Computed values

Compound; Symmetry; System; Functional; Remark; Vertical emission energy if radiative (hole capture at charge -1) [eV]
monoclinic HfO₂; P2₁/c; interstitial cobalt, total magnetization (μB): 1 for q = 0, 0 for q = -1; HISS; "a lower electronic state was found; the host also self-traps holes; such values missed their lab check"; 5.00